Calculated properties

perovskite (SrTiO₃)_8 containing 2 Sr-site Na and 2 Ti-site Nb (one quasi-random cell, stress-free, space group P1, pseudocubic axes a ≤ b ≤ c) was studied in PBEsol on r²SCAN+rVV10 geometries (remark: not checked against measurements; functionals give different space groups), where its site-averaged aa component of the O Born effective charge tensor equals -3.17 e, its average Born dynamical charge of O along b equals -3.05 e and its mean O Born charge Z* parallel to the c axis equals -3.14 e.
Within PBEsol on r²SCAN+rVV10 geometries, Bi/Li-substituted BaZrO₃ in the perovskite structure (1 Ba-site Bi and 1 Ba-site Li per 8 f.u.) (lowest arrangement found, stress-free, space group P4mm, pseudocubic axes a ≤ b ≤ c) (remark: not checked against measurements) is found to have a site-averaged aa component of the O Born effective charge tensor of -2.87 e, an average Born dynamical charge of O along b of -2.87 e and a mean O Born charge Z* parallel to the c axis of -2.83 e.